Simulation summary

Calculations on MgLa$_2$N$_2$ (space group I4/mmm) with hybrid DFT (HSE06) yield a theoretical band gap of 0.00 eV.
In experiments on CuInSe2 (I-42d), the band gap is 1.02 eV (chalcopyrite, 300 K). With r2SCAN+D3(BJ), we obtain for chalcopyrite CuInSe2 (space group I-42d) (remark: doubtful: the gap is so narrow that the bands may be crossed or inverted) a theoretical band gap of 0.02 eV.